Computed values

beta-silicon nitride, initial space group P63/m; PW91 (remark: doubtful: it includes the strain energy of another functional's geometry); energy relative to the I-43d structure: -98.87 meV/atom